| formula | system | method | remark | result |
|---|---|---|---|---|
| gaseous Sn(OH)2 | name: dihydroxotin | ωB97M-V//ωB97X-D3(BJ) | not checked against measurements | first vertical ionization energy 9.87 eV; adiabatic ionisation potential (AIP) 9.47 eV; EA_v 0.27 eV; adiabatic electron affinity 0.51 eV; first VDE of the corresponding monoanion 0.82 eV |
| gaseous dmae | name: 2-dimethylaminoethoxyl radical | CCSD(T)//ωB97X-D3(BJ) | not checked against measurements | first vertical ionization energy 8.33 eV; adiabatic ionization potential with rearrangement of the cation 4.75 eV; EA_v 1.60 eV; first VDE of the corresponding monoanion 2.07 eV |
| gaseous MoCl4(OiPr) | name: tetrachloro(isopropoxo)molybdenum | ωB97M-V//ωB97X-D3(BJ) | not checked against measurements; far from the other functionals | first vertical ionization energy 9.02 eV |
| gaseous BCl3(thf) | name: trichloro(tetrahydrofuran)boron | ωB97M-V//ωB97X-D3(BJ) | not checked against measurements | first vertical ionization energy 10.21 eV; adiabatic ionisation potential (AIP) 9.62 eV; EA_ad (rearranged anion structure) 1.54 eV; vertical detachment energy of the isomerized anion 4.64 eV |
| gaseous WF6 | name: tungsten hexafluoride | PBE0-D3(BJ)//ωB97X-D3(BJ) | not checked against measurements | first vertical ionization energy 15.04 eV; adiabatic ionisation potential (AIP) 13.70 eV; EA_v 2.49 eV; adiabatic electron affinity 2.97 eV; first VDE of the corresponding monoanion 3.56 eV |
| gaseous MoCp(CO)(NO) | name: carbonyl(cyclopentadienyl)(nitrosyl)molybdenum | B2GP-PLYP-D3(BJ)//ωB97X-D3(BJ) | not checked against measurements; the double hybrid and the other functionals disagree; spin-contaminated | first vertical ionization energy 8.08 eV; adiabatic ionisation potential (AIP) 7.91 eV |
| gaseous InMe3(NCMe) | name: (acetonitrile)trimethylindium | ωB97M-V//ωB97X-D3(BJ) | not checked against measurements | first vertical ionization energy 8.24 eV; adiabatic ionisation potential (AIP) 7.22 eV; adiabatic electron affinity 0.12 eV; first VDE of the corresponding monoanion 1.71 eV |
| gaseous ZrMe | name: methylzirconium | PBE0-D3(BJ)//ωB97X-D3(BJ) | not checked against measurements; a ground state's spin is unsure | first vertical ionization energy 6.10 eV; adiabatic ionisation potential (AIP) 6.08 eV; EA_v 0.65 eV; adiabatic electron affinity 0.70 eV |
| gaseous BiMe | name: methylbismuth | B2GP-PLYP-D3(BJ)//ωB97X-D3(BJ) | not checked against measurements | first vertical ionization energy 7.46 eV; EA_v 0.90 eV; adiabatic electron affinity 0.99 eV; first VDE of the corresponding monoanion 0.96 eV |
| gaseous W(OH)2 | name: dihydroxotungsten | CCSD(T)//ωB97X-D3(BJ) | not checked against measurements; a ground state's spin is unsure | first vertical ionization energy 7.02 eV; adiabatic ionisation potential (AIP) 6.99 eV; adiabatic electron affinity 0.52 eV |
| gaseous MnI(CO)3 | name: tricarbonyliodomanganese | ωB97M-V//ωB97X-D3(BJ) | not checked against measurements; the double hybrid and the other functionals disagree; a ground state's spin is unsure | first vertical ionization energy 8.96 eV |
| gaseous Ir(OAc)2 | name: bis(acetato)iridium | r2SCAN-D4//ωB97X-D3(BJ) | not checked against measurements | first vertical ionization energy 7.91 eV; adiabatic ionisation potential (AIP) 7.72 eV; EA_v 1.03 eV; adiabatic electron affinity 1.11 eV; first VDE of the corresponding monoanion 1.28 eV |
| gaseous BiPh3 | name: triphenylbismuth | r2SCAN-D4//ωB97X-D3(BJ) | not checked against measurements | first vertical ionization energy 7.64 eV; adiabatic ionisation potential (AIP) 7.39 eV |
| gaseous InHBr2 | name: dibromohydridoindium | ωB97M-V//ωB97X-D3(BJ) | not checked against measurements | first vertical ionization energy 10.48 eV; adiabatic ionisation potential (AIP) 9.85 eV; EA_v 0.46 eV; adiabatic electron affinity 1.76 eV; first VDE of the corresponding monoanion 2.76 eV |
| gaseous MgH(NH2) | name: amidohydridomagnesium | CCSD(T)//ωB97X-D3(BJ) | not checked against measurements | first vertical ionization energy 8.88 eV; adiabatic ionisation potential (AIP) 8.59 eV |
| gaseous NbBr | name: niobium monobromide | r2SCAN-D4//ωB97X-D3(BJ) | not checked against measurements | first vertical ionization energy 7.29 eV; adiabatic ionisation potential (AIP) 7.22 eV; EA_v 1.15 eV |
| gaseous IrH(PF3) | name: hydrido(trifluorophosphine)iridium | ωB97M-V//ωB97X-D3(BJ) | not checked against measurements | first vertical ionization energy 8.09 eV; adiabatic ionisation potential (AIP) 7.82 eV; EA_v 1.01 eV; first VDE of the corresponding monoanion 2.98 eV |
| gaseous TaCl5(NH3) | name: amminepentachlorotantalum | ωB97M-V//ωB97X-D3(BJ) | not checked against measurements; far from the other functionals | first vertical ionization energy 10.73 eV |
| gaseous PH2(SiH3) | name: (silyl)phosphine | CCSD(T)//ωB97X-D3(BJ) | not checked against measurements | first vertical ionization energy 9.93 eV; adiabatic ionisation potential (AIP) 9.01 eV |
| gaseous SnClI2 | name: chlorodiiodotin | PBE0-D3(BJ)//ωB97X-D3(BJ) | not checked against measurements | first vertical ionization energy 8.56 eV; adiabatic ionisation potential (AIP) 7.98 eV; adiabatic electron affinity 3.85 eV |
| gaseous ZrCl4(CO) | name: carbonyltetrachlorozirconium | r2SCAN-D4//ωB97X-D3(BJ) | not checked against measurements | first vertical ionization energy 10.85 eV; adiabatic ionisation potential (AIP) 10.35 eV; EA_v 1.31 eV; adiabatic electron affinity 2.20 eV; first VDE of the corresponding monoanion 2.81 eV |
| gaseous IrCp(SMe2) | name: (cyclopentadienyl)(dimethyl sulfide)iridium | B2GP-PLYP-D3(BJ)//ωB97X-D3(BJ) | not checked against measurements; a ground state's spin is unsure | first vertical ionization energy 6.22 eV; adiabatic ionisation potential (AIP) 5.95 eV; EA_v 0.06 eV; adiabatic electron affinity 0.71 eV |
| gaseous SnMe3(SiMe3) | name: trimethyl(trimethylsilyl)tin | r2SCAN-D4//ωB97X-D3(BJ) | not checked against measurements | first vertical ionization energy 8.08 eV; adiabatic ionisation potential (AIP) 7.35 eV |
| gaseous IrH2 | name: iridium dihydride | r2SCAN-D4//ωB97X-D3(BJ) | not checked against measurements | first vertical ionization energy 8.84 eV; adiabatic ionisation potential (AIP) 8.80 eV; EA_v 0.90 eV |
| gaseous Si(NMe2)2(OMe) | name: bis(dimethylamido)(methoxo)silicon | r2SCAN-D4//ωB97X-D3(BJ) | not checked against measurements | first vertical ionization energy 6.70 eV; adiabatic ionisation potential (AIP) 5.43 eV; EA_v 0.15 eV; adiabatic electron affinity 0.92 eV; first VDE of the corresponding monoanion 1.76 eV |
| gaseous SnCl2(CO) | name: carbonyldichlorotin | CCSD(T)//ωB97X-D3(BJ) | not checked against measurements | first vertical ionization energy 9.94 eV; adiabatic ionisation potential (AIP) 9.50 eV; EA_v 0.76 eV; adiabatic electron affinity (AEA) with the anion as a loose complex of fragments 1.53 eV; VDE of the anionic complex of weakly interacting fragments 1.79 eV |
| gaseous Ga(EtCp) | name: (ethylcyclopentadienyl)gallium | PBE0-D3(BJ)//ωB97X-D3(BJ) | not checked against measurements | first vertical ionization energy 8.34 eV; adiabatic ionisation potential (AIP) 7.73 eV |
| gaseous In(O)H | name: hydridooxoindium | B2GP-PLYP-D3(BJ)//ωB97X-D3(BJ) | not checked against measurements | first vertical ionization energy 9.44 eV; adiabatic ionisation potential (AIP) 9.20 eV; adiabatic electron affinity 0.69 eV; first VDE of the corresponding monoanion 2.14 eV |
| gaseous AlH3(OMe2) | name: (dimethyl ether)trihydridoaluminium | PBE0-D3(BJ)//ωB97X-D3(BJ) | not checked against measurements | first vertical ionization energy 9.68 eV; adiabatic ionisation potential (AIP) 8.54 eV |
| gaseous SiMe(OH) | name: hydroxo(methyl)silicon | PBE0-D3(BJ)//ωB97X-D3(BJ) | not checked against measurements | first vertical ionization energy 8.41 eV; adiabatic ionisation potential (AIP) 8.01 eV |
| gaseous MoCpH2 | name: (cyclopentadienyl)dihydridomolybdenum | ωB97M-V//ωB97X-D3(BJ) | not checked against measurements | first vertical ionization energy 7.81 eV; adiabatic ionization potential with rearrangement of the cation 6.64 eV; EA_v 0.76 eV; adiabatic electron affinity 1.11 eV; first VDE of the corresponding monoanion 1.29 eV |
| gaseous IrCl2Br2 | name: dibromodichloroiridium | CCSD(T)//ωB97X-D3(BJ) | not checked against measurements; a ground state's spin is unsure | first vertical ionization energy 9.28 eV; adiabatic ionisation potential (AIP) 9.00 eV; EA_v 3.57 eV; adiabatic electron affinity 4.56 eV |